Calculated properties

Formula & Space group & Case & Theory & Remark & Density of electronic states g(E) within roughly 0.2 eV on either side of the Fermi level [states/eV per atom] \\
\hline
tetragonal Pt₅TiMg₄ & P4/mmm, #123 & (110) face, 6.2 Å thick & r²SCAN+SOC & - & 0.441 \\
MgAgSn & I4/mmm & (110) surface, 9.0 Å film & DFT-PBEsol & - & 0.283 \\
hexagonal Zr₄Mg₃ & P6₃/m, #176 & (0001) face, 12.4 Å thick & mBEEF & - & 1.024 \\
Sc4SnC2Se & P-6m2 & (11-20) surface, 3.4 Å film & DFT-PBEsol & doubtful & 0.072 \\